LAK on r2SCAN geometries predicts that an O atom (bonded to 2 In, 1 Ga and 1 Zn; to 2 In and 1 Ga without the defect; 1.69 Å from the defect) at an O vacancy holding one H (charge -1; as H on metal; the missing O was bonded to 2 In, 1 Ga and 1 Zn; nearest metals In at 2.1 Å, Zn at 2.1 Å, Ga at 2.3 Å, In at 2.9 Å and Ga at 3.4 Å) in amorphous multicomponent oxide with In, Ga and Zn cations in a mole ratio of 2:3:1 (remark: such values missed their lab check; a learned potential made the glass; it may ionize in a larger cell; metals trap two of the electrons, and in HSE06 such forms are almost never as stable as charge +1) has a quadrupole coupling C_Q of ¹⁷O of 3.25 MHz.
DFT-r2SCAN predicts that an O atom (bonded to 3 Ga; to 4 Ga without the defect; 2.99 Å from the defect) at an O vacancy holding one H (charge -1; as H on metal; the missing O was bonded to 1 In and 2 Ga; nearest metals Ga at 1.6 Å, Ga at 2.0 Å, In at 2.2 Å, Ga at 3.3 Å and Ga at 3.3 Å) in amorphous In-Ga-O with In:Ga = 1:5 (remark: such values missed their lab check; a learned potential made the glass; metals trap two of the electrons, and in HSE06 such forms are almost never as stable as charge +1) has a quadrupole coupling C_Q of ¹⁷O of 3.03 MHz and a field-gradient asymmetry η of 0.29.
HSE06 on r2SCAN geometries gives an O atom (bonded to 2 In and 1 Ga at 1.81 to 2.16 Å) in amorphous In-Ga oxide (In:Ga = 1:1) (defect-free, quenched sample 5) (remark: such values missed their lab check; a learned potential made the glass) a quadrupole coupling C_Q of ¹⁷O of -4.44 MHz.
DFT-r2SCAN predicts that an O atom (bonded to 1 Ga and 3 Zn; 3.51 Å from the defect) at interstitial H (charge -1; as a hydroxyl; nearest metals Ga at 2.4 Å, Zn at 2.6 Å, Zn at 2.7 Å, Zn at 2.8 Å and Zn at 2.8 Å) in amorphous Ga-Zn-O with Ga:Zn = 1:5 (remark: such values missed their lab check; a learned potential made the glass; metals trap two of the electrons, and in HSE06 such forms are almost never as stable as charge +1; includes a lasting rearrangement of the glass; the sign means little, as η is near 1) has a quadrupole coupling C_Q of ¹⁷O of -2.66 MHz and a field-gradient asymmetry η of 0.97.
HSE06 on r2SCAN geometries gives an O atom (bonded to 4 In; 3.59 Å from the defect) at interstitial H (charge +1; as a hydroxyl; nearest metals In at 2.4 Å, In at 2.4 Å, In at 2.5 Å, In at 2.7 Å and In at 3.5 Å) in amorphous-phase In2O3 (remark: such values missed their lab check; a learned potential made the glass; the structure isn't a minimum in HSE06) a quadrupole coupling C_Q of ¹⁷O of -2.11 MHz.
HSE06 on r2SCAN geometries predicts that an O atom (bonded to 2 Ga and 1 Zn; 2.95 Å from the defect) at an O vacancy (charge +2; the missing O was bonded to 2 Ga and 1 Zn; nearest metals Zn at 2.6 Å, Zn at 3.0 Å, Ga at 3.1 Å, Ga at 3.2 Å and Ga at 3.6 Å) in amorphous Ga-Zn oxide (Ga:Zn = 2:1) (remark: such values missed their lab check; a learned potential made the glass) has a quadrupole coupling C_Q of ¹⁷O of -6.30 MHz.
DFT-r2SCAN predicts that an O atom (bonded to 1 In and 2 Zn at 1.92 to 2.06 Å) in amorphous In-Zn oxide (In:Zn = 1:1) (defect-free, quenched sample 7) (remark: such values missed their lab check; a learned potential made the glass) has a quadrupole coupling C_Q of ¹⁷O of 3.50 MHz and a field-gradient asymmetry η of 0.67.
DFT-r2SCAN gives an O atom (bonded to 1 Ga and 2 Zn; 2.66 Å from the defect) at interstitial H (charge -1; as H on metal; nearest metals Ga at 1.6 Å, Zn at 2.2 Å, Zn at 2.8 Å, Ga at 2.9 Å and Ga at 3.0 Å) in amorphous Ga-Zn-O with Ga:Zn = 5:1 (remark: such values missed their lab check; a learned potential made the glass; usually not the lowest form at this charge) a quadrupole coupling C_Q of ¹⁷O of 5.61 MHz and a field-gradient asymmetry η of 0.27.